DFT results

We ran HSE06+D3(BJ) on Hf at the Mo site near the interface of a-HfO₂ on ML MoS₂ (z = 3.0 Å into the ML MoS₂ from interface 2, site with 6 S nearest neighbours) (remark: one site in one model; a broken-symmetry spin state) and found that its total spin magnetization in charge state 0 is 0.00 μB, its distance from the Hf atom to its nearest bonded neighbor, S, in the 0 charge state is 2.476 Å, its IAO charge on the hafnium atom (q = 0) is 0.42 e and its highest Hirshfeld atomic spin density, on Mo, q = 0 is -0.24 μB.